Calculated properties

With HSE06+D3, we obtain for CdZnSe2 (space group P-4m2) an atomic volume of 24.8 A^3/atom. Calculations on Mo2TcGe3Si3 (space group P2_12_12_1, orthorhombic) with r²SCAN yield a shear elastic modulus of 125 GPa and a Young's modulus of 308 GPa. With r²SCAN, we obtain for Ta7Nb2Pb2 (space group I4/mmm, tetragonal) a formation energy per atom of 0.08 eV per atom. Calculations on SbB3O6 (space group P212121) with r²SCAN+rVV10 yield a ρ_calc of 3.34 g/cc, an E_compound − E_competing phases of 70 meV per atom and an E_coh per atom of 6.13 eV per atom. With band alignment (HSE06, as a correction to r²SCAN), we obtain for the (10-10) surface of CuZn10GaS12 (space group P31m) (against: water) a HSE06 driving force for photocatalytic H₂ evolution at pH 7 of 0.30 eV, a HSE06 driving force for water oxidation at pH 7 of 0.28 eV and a HSE06 minimum band-edge margin for overall water splitting at neutral pH of 0.28 eV. With r²SCAN, we obtain for Cs3Na2Ti8O18 (space group Pm) (remark: the magnetic order is undecided) a net magnetization of 0.00 μB/atom. Calculations on YBi2CuO4Br2 (space group I-4m2, tetragonal) with HSE06 yield a calculated smallest direct band-gap energy E_g,dir of 1.97 eV, a calculated energy gap including spin-orbit interaction of 1.63 eV, a ρ_calc of 7.14 g/cc and an E_compound − E_competing phases of 6 meV per atom. Calculations on Ba6Hf3O10(O2)2 (space group C2/c, monoclinic) with HSE06 yield a calculated E_gap of 4.80 eV. Calculations on the (0001) surface plane of Nb9Sn4C6 (space group R-3m, rhombohedral) with r²SCAN+rVV10 yield a work function Φ of 5.11 eV. With HSE06, we obtain for SrMn15S16 (space group R-3m, rhombohedral) a formation energy per atom of -1.22 eV per atom. With r²SCAN, we obtain for Li4Ba6Mg2NF17 (space group Cmmm) an incompressibility of 77 GPa. Calculations on Sr3AgAsO6 (space group R-3c, rhombohedral) with r²SCAN+U, scaled to measurement (remark: relaxed in a mixed state, so perhaps too high) yield a Mn²⁺ luminescence energy from r2SCAN+U of 2.05 eV. With r²SCAN+rVV10, we obtain for Cs3Cu2Br5 (space group Pnma, orthorhombic) a shear elastic modulus of 7 GPa and a Young's modulus of 19 GPa. With r²SCAN+rVV10, we obtain for Cd2Hf3S8 (space group P4_332, cubic) a ρ_calc of 5.49 g/cc, an E_compound − E_competing phases of 62 meV per atom and an E_coh per atom of 5.07 eV per atom. Calculations on AgCu2Ga3O6 (space group P-3m1, trigonal) with HSE06 yield a calculated E_gap of 1.81 eV. Calculations on Al3ReO6 (space group R-3, rhombohedral) with r²SCAN yield a ρ_calc of 6.65 g/cc, an E_compound − E_competing phases of 149 meV per atom and an E_coh per atom of 6.24 eV per atom.